Calculated properties

compound, symmetry, case, method, result
BeZnSeTe, R3m, +4.5% uniaxial strain along [1-100], MACE-MPA-0 (machine-learned potential), "energy relative to the unstrained cell 12.65 meV/atom; uniaxial stress, positive in tension 3.861 GPa"
AgI4Li2Na, I-42m, -1.5% axial strain in the [110] direction, r²SCAN+D4, "energy relative to the unstrained cell 0.260 meV/atom; uniaxial stress, positive in tension -0.159 GPa"
wurtzite CdS, P63mc, +1% uniaxial strain along [0001], PET-OMAD-S (machine-learned potential), "energy relative to the unstrained cell 0.475 meV/atom; uniaxial stress, positive in tension 0.643 GPa"
zirconium disulphide (ZrS2), R-3m, biaxially strained by +1% in the (0001) plane, rVV10, "energy relative to the unstrained cell 2.155 meV/atom; mean in-plane stress, positive in tension 1.464 GPa"